Calculated properties

DFT-r2SCAN gives monoclinic CsUO3Cl (P2_1/m, No. 11) (temperature: 300 K) a lattice thermal conductivity κL in the a direction of 0.61 W/(m·K), a phonon thermal conductivity along b of 2.1 W/(m·K) and a lattice thermal conductivity κl in the c direction of 0.41 W/(m·K).